Computed values

Crystal & Space group & Functional & Remark & Energy of mixing from MgB2S4 and MgB2Se4 in the I4/m structure [meV/atom] \\
\hline
MgB$_{2}$Se$_{3}$S & Cm & HSE06 & doubtful: it includes the strain energy of another functional's geometry & 3.229 \\
MgB$_{2}$Se$_{2}$S$_{2}$ & Cm & HSE06 & doubtful: it includes the strain energy of another functional's geometry & 6.564 \\